Calculated properties

compound, case, method, remark, soft-mode frequency along a [cm-1], soft-mode frequency along b [cm-1], soft-mode frequency along c [cm-1], soft-mode share of the ionic permittivity along a, soft-mode share of the ionic permittivity along b, soft-mode share of the ionic permittivity along c
rutile TiO2 with 2 Al for Ti and 1 O vacancy in 8 formula units, "lowest arrangement found, (101) film strained 50% of the way to the lattice of IrO2, space group P1, the ideal rutile cell's axes", LDA, the same calculation in r2SCAN+rVV10 missed its lab check; r2SCAN+rVV10 missed a lab check of how strain shifts anatase's soft mode; undoped rutile TiO2 comes out much too soft, 271, 271, 125, 0.11, 0.12, 0.13
B1 MgO with 1 substitutional Be on the Mg sublattice per 16-formula-unit supercell, "(111) film, 0% epitaxial strain, R3m structure, pseudocubic cell with a ≤ b ≤ c", PBEsol, the same calculation in r2SCAN+rVV10 missed its lab check; r2SCAN+rVV10 missed a lab check of how strain shifts anatase's soft mode, 374, 374, 374, 0.13, 0.13, 0.13
anatase TiO2 with 1 Al for Ti and 1 F for O in 16 formula units, "lowest arrangement found, stress-free, space group Pm, the ideal anatase cell's axes a ≤ b", PBEsol, the same calculation in r2SCAN+rVV10 missed its lab check, 244, 192, 310, 0.35, 0.19, 0.17
"SrTiO3 (perovskite, 8 f.u.) with 1 Zn-for-Ti and 2 Ta-for-Ti substitutions", "most favorable arrangement found, cell and ions relaxed, space group P1, referred to pseudo-cubic axes a ≤ b ≤ c", r²SCAN+rVV10, "this method missed its lab check; the cell is polar, so this may be a frozen ferroelectric's response; its symmetry isn't settled; omits the quantum motion that keeps real SrTiO3 non-polar", 94, 20, 144, 0.35, 0.12, 0.17